Task: estimate the HISS result for an O vacancy close to the SiO2/Al0.25Ga0.75N interface for the two polar orientations of Al0.25Ga0.75N (5.9 Å into the amorphous SiO2 from interface 1, the metal face, (0001), of Al0.25Ga0.75N against SiO2, total charge 0, reaction: among the atoms of Si-Si + a free H atom, a step that forms Si-H) (remark: one path at one site in one model; a more direct path may be much lower; a doubtful saddle; no saddle lies above both ends; not checked against measurements).
Answer: ETS relative to the isolated neutral site and a free H atom 0.10 eV